DFT results

[DFT (PBE)] Ge3Si11 [Imm2], +1.5% uniaxial strain along [100]: me* = 0.30 m₀
[r2SCAN meta-GGA] Mo₂Se₃Te [P3m1, trigonal], +1% equibiaxial strain in (0001), other strain components zero (remark: doubtful): me* = 0.74 m₀
[DFT (PBE)] In₃AlPAs₃ [Pm, monoclinic], under 4.5 GPa: me* = 0.05 m₀
[GFN1-xTB (tight binding)] GeSi₅N₈ [Pm, monoclinic], uniaxial [100] strain of +1%: me* = 0.93 m₀